TaNbSi$_3$C$_5$ [No. 156], point defect Li$_{\mathrm{i}}$ (q = 0), 40-atom cell, chemical potentials of the pure elements | vdW-DF2 (remark: doubtful: it includes the strain energy of another functional's geometry) | defect formation energy: 1.32 eV
TiCoAs [No. 62], (010) slab, d$_{slab}$ = 7.3 Å | SevenNet-l3i5 (machine-learned potential) | E$_{surf}$: 1.70 J/m^2